Simulation summary

Calculations on selenium substituting for nitrogen (site 3 of 6) in GaAlN2 (P3m1) (substituted fraction x = 1/24) with GGA-PBEsol (remark: doubtful) yield a ΔE_sub of 4.82 eV.